r²SCAN run on Mo in #229, O_i, H2O/H2 atmosphere at 1 bar per gas, in the absence of compound formation (remark: this method missed its lab check on heats of solution) finished: common logarithm of the equilibrium O-to-host atom ratio in solid solution at 100 °C = -28.7, common logarithm of the equilibrium O-to-host atom ratio in solid solution at 400 °C = -16.1, common logarithm of the equilibrium O-to-host atom ratio in solid solution at 800 °C = -10.2
PBEsol on rescaled r²SCAN geometries run on Au in Fm-3m, O trapped at a vacancy, vacancies in equilibrium, under 1 bar each of H2O and H2, if no compound forms (remark: not checked against measurements) finished: common logarithm of the equilibrium O-to-host atom ratio in solid solution at 100 °C = -52.2, common logarithm of the equilibrium O-to-host atom ratio in solid solution at 400 °C = -29.2, common logarithm of the equilibrium O-to-host atom ratio in solid solution at 800 °C = -18.4
r²SCAN+rVV10 on rescaled r²SCAN geometries run on Al in Fm-3m, interstitial O, under 1 bar each of H2O and H2, if no compound forms (remark: the same calculation in r2SCAN missed its lab check on heats of solution; beyond the dilute limit, so only a formal value) finished: common logarithm of the equilibrium O-to-host atom ratio in solid solution at 100 °C = 16.2, common logarithm of the equilibrium O-to-host atom ratio in solid solution at 400 °C = 8.2, common logarithm of the equilibrium O-to-host atom ratio in solid solution at 800 °C = 4.6
PBEsol on rescaled RPBE geometries run on Co in #194, O_i, ferromagnetic phase, O2 pressure of 1 bar, in the absence of compound formation (remark: the same calculation in RPBE missed its lab check on heats of solution) finished: common logarithm of the equilibrium O-to-host atom ratio in solid solution at 100 °C = -3.3, common logarithm of the equilibrium O-to-host atom ratio in solid solution at 400 °C = -3.9, common logarithm of the equilibrium O-to-host atom ratio in solid solution at 800 °C = -4.2